Simulation summary

ZnHg4SeTe4 in P1; vdW-DF-cx (remark: doubtful: it includes the strain energy of another functional's geometry); enthalpy of formation -0.16 eV per atom
Ca₂PbSnO₆ (calcium lead tin oxide) in P2₁/c; LDA (remark: doubtful: it includes the strain energy of another functional's geometry); enthalpy of formation -2.43 eV per atom